Computed values

Cu4MgSi (P-6m2), at 10 GPa by DFT (PBE) => DOS within ~0.2 eV of E_F 0.144 states/eV per atom
Au7Cu (C2/m) by DFT (PBEsol) (remark: doubtful: the k-mesh, or the interpolation on it, may be too coarse) => DOS within ~0.2 eV of E_F 0.262 states/eV per atom
Ti2IrPtSi4 (Pm), biaxially strained by +1.5% in the (100) plane by SCAN => DOS within ~0.2 eV of E_F 0.469 states/eV per atom, strain-induced change in total energy 5.359 meV/atom, half-trace of the in-plane stress tensor (compression negative) 4.150 GPa
FePd (Pm-3m) by DFT (PBEsol) (remark: not the ground state) => DOS within ~0.2 eV of E_F 1.468 states/eV per atom, avg. Fermi velocity v_F 2.757 10⁵ m/s, spin polarisation in the vicinity of the Fermi level -84.63 %, largest atomic spin magnetic moment 3.037 μB, energy per atom referenced to the P3m1 structure 56.01 meV/atom; vs experiment: FePd (CuAuI type, P4/mmm): ordered moment 2.85 μB (for Fe)
YPb3 (Pm-3m) by r2SCAN meta-GGA => DOS within ~0.2 eV of E_F 0.513 states/eV per atom
Co3Ni (P2/m) by DFT (PBEsol) => DOS within ~0.2 eV of E_F 0.843 states/eV per atom, spin polarisation in the vicinity of the Fermi level -63.74 %, largest atomic spin magnetic moment 1.647 μB
Hf4Mo2BN (P-3m1), at 16 GPa by revTPSS => DOS within ~0.2 eV of E_F 0.779 states/eV per atom
InGaNAs (Pm), +1% uniaxial strain along [010] by PBE+D4 => DOS within ~0.2 eV of E_F 0.095 states/eV per atom
RuMo2 (P-3m1) by DFT-LDA => DOS within ~0.2 eV of E_F 1.318 states/eV per atom, avg. Fermi velocity v_F 4.029 10⁵ m/s
Co2GaAl (P4/mmm), biaxially strained by +1.6% in the (100) plane by optB88-vdW => DOS within ~0.2 eV of E_F 0.576 states/eV per atom, avg. Fermi velocity v_F 2.473 10⁵ m/s, strain-induced change in total energy 4.111 meV/atom, half-trace of the in-plane stress tensor (compression negative) 3.676 GPa
CoAs2 (Pnnm) by DFT (PBE) => DOS within ~0.2 eV of E_F 0.340 states/eV per atom
L12 TiPt3 (Pm-3m), on the lattice of VPt3 by DFT (PBEsol) => DOS within ~0.2 eV of E_F 0.419 states/eV per atom, avg. Fermi velocity v_F 2.655 10⁵ m/s, G_VRH 136.1 GPa, Young's modulus (Voigt–Reuss–Hill average) 354.7 GPa, elastic tensor component C11 428.1 GPa, elastic tensor component C12 236.8 GPa
NdZn2Si2 (I4/mmm) by DFT-LDA => DOS within ~0.2 eV of E_F 2.643 states/eV per atom, spin polarisation in the vicinity of the Fermi level 82.67 %, largest atomic spin magnetic moment 3.295 μB
ZrHfSi2 (Pmmm) by r2SCAN meta-GGA => DOS within ~0.2 eV of E_F 0.398 states/eV per atom, avg. Fermi velocity v_F 4.534 10⁵ m/s
Nb2W5 (C2/m), uniaxial strain ε = +2% along [100] by DFT (PBE) => DOS within ~0.2 eV of E_F 0.431 states/eV per atom
PbBi (Pm-3m) by DFT (PBEsol) => DOS within ~0.2 eV of E_F 0.584 states/eV per atom, avg. Fermi velocity v_F 11.68 10⁵ m/s, G_VRH 8.27 GPa, Young's modulus (Voigt–Reuss–Hill average) 23.54 GPa, polycrystalline Poisson's ratio ν (Hill average) 0.422